DFT results

[LAK ΔSCF on r2SCAN geometries] low-density a-InGaZnO4 (ρ = 4.75 g/cm³), Zn atom (neighbours O at 1.87, 1.94, 2.00 and 2.11 Å; nearest metal Ga at 2.88 Å), pristine structure from quench run 3 (remark: not checked against measurements; a learned potential made the glass): Zn 2p BE shift vs. mean Zn BE of the defect-free film = -0.04 eV
[r2SCAN+rVV10//rev-vdW-DF2] NH3 adsorbed on Si-terminated TaSi2(10-12) (remark: the same calculation in rev-vdW-DF2 missed its lab check on binding energies): harmonic Gibbs free energy of adsorption at 10 Pa and 200 °C = 0.22 eV, harmonic Gibbs free energy of adsorption at 10 Pa and 300 °C = 0.45 eV, harmonic Gibbs free energy of adsorption at 10 Pa and 400 °C = 0.68 eV
[HSE06-D3(BJ)//r2SCAN+rVV10] F-terminated Si(100)-(2×1) (one F per dimer atom), etch step (*Ge)(*Si)(*SiF)SiF + HF(g) → (*Ge)(*SiF)SiF2 + *SiH (HF breaking the Si-Si back bond; Ge in place of one of the site's Si neighbours), 1.18 nm² slab model (remark: its k-points omit Γ, so the gap may be too wide): computed E_g of the thin slab before reaction, surface states included = 1.88 eV, position of the slab's highest filled level prior to reaction, with the vacuum level set to zero = -7.10 eV, lowest unoccupied level of the slab relative to the vacuum level before reaction = -5.21 eV, computed thin-slab band gap including surface states at the transition state = 1.76 eV, computed E_gap (thin slab, incl. surface states, products adsorbed) = 1.99 eV
[r²SCAN] lithium tantalate (LiTaO3) in R3c, LiNbO3-type, uniaxial tension along [2-1-10], other stress components relaxed: strain perpendicular to both the pulling direction and [01-10] at 10% axial extension = -1.5 %, strain perpendicular to both the pulling direction and [01-10] at 12.5% axial extension = -1.6 %, strain perpendicular to both the pulling direction and [01-10] at 15% axial extension = -1.8 %
[r2SCAN ΔSCF on r2SCAN+rVV10 geometries] HfO2 (amorphous, 6.7 surface F per nm²), C atom (bonded to H, N and C; one of 2 alike) of intact adsorbed pyridine, adsorbate coverage of 0.84 per nm² (remark: not checked against measurements; one small patch, and a learned potential made the glass; the surface is metastable, as it has a lower form): core-level C 1s binding-energy shift (relative to C bonded to H, N and C in gaseous pyridine) = 0.27 eV, initial-state part of the C 1s shift (relative to C bonded to H, N and C in gaseous pyridine) = 1.55 eV, final-state (screening) part of the C 1s shift (relative to C bonded to H, N and C in gaseous pyridine) = -1.28 eV
[r²SCAN] non-crystalline In–Ga–Zn oxide with [In]:[Ga]:[Zn] = 1:2:1, O atom (bonded to 4 In; 2.58 Å from the defect) at an O vacancy (charge +2; the missing O was bonded to 2 In and 1 Ga; nearest metals Ga at 2.0 Å, In at 2.0 Å, In at 2.9 Å, In at 3.4 Å and Ga at 3.5 Å) (remark: such values missed their lab check; a learned potential made the glass; includes a lasting rearrangement of the glass; the sign means little, as η is near 1): ¹⁷O QCC (C_Q) = -3.46 MHz, η_Q = 0.90
[HSE06 on r2SCAN+rVV10 geometries] anatase cell of 8 TiO2 units with 1 Ga and 1 Ta occupying Ti positions, lowest-energy configuration in the search, zero-stress geometry, symmetry P-42m (remark: not checked against measurements): computed bandgap energy = 3.78 eV
[scalar-relativistic r2SCAN] an isolated pair of neutral Rb and I atoms, lowest electronic state found, classical scattering by the repulsive part of the potential, by centre-of-mass energy (remark: not checked against measurements): transport cross section at 100 eV = 5.89 Å², transport cross section at 300 eV = 3.51 Å², transport cross section at 1000 eV = 1.87 Å², transport cross section at 3000 eV = 0.982 Å²
[r²SCAN] O vacancy near the interface of the (001) face of monoclinic HfO2 on amorphous SiO2, 2.5 Å into monoclinic HfO2 from interface 1, site bonded to 4 Hf (remark: one site in one model; one charge is only metastable; the same calculation in HSE06 missed its lab check): defect level (-1/-2) measured from the valence band edge of monoclinic HfO2 = 4.69 eV
[r²SCAN] amorphous In-Ga-Zn oxide (In:Ga:Zn = 1:4:1), O atom (bonded to 2 In and 2 Ga; 2.50 Å from the defect) at an O vacancy holding one H (charge -1; as H on metal; the missing O was bonded to 1 In and 2 Ga; nearest metals Ga at 1.7 Å, In at 1.8 Å, Ga at 2.3 Å, Ga at 3.2 Å and Ga at 3.3 Å) (remark: not checked against measurements; a learned potential made the glass; metals trap two of the electrons, and in HSE06 such forms are almost never as stable as charge +1; without the cell's charged background, about 0.2 eV higher per unit of positive charge; with the core hole its sign may differ): O 1s binding energy shift without final-state effects, relative to the O average in the defect-free film = -0.15 eV, O 1s BE shift (initial state only, same atom, defective minus pristine) = 0.10 eV
[HSE] Mo-substitutional Hf in freestanding ML 2H-MoTe2 (remark: such sites, shapes and spins missed their lab check): Bader charge on Hf (q = -1) = 1.67 e, net spin magnetic moment (q = -2) = 0.0 μB, shortest Hf–Te interatomic distance at charge -2 = 2.82 Å, Bader charge on Hf (q = -2) = 1.66 e
[r2SCAN-D4//ωB97X-D3(BJ)] electron-induced heterolytic cleavage of gas-phase Co(NH2) into the Co cation and the NH2 anion (remark: not checked against measurements): thermodynamic threshold (T = 0 K) = 10.22 eV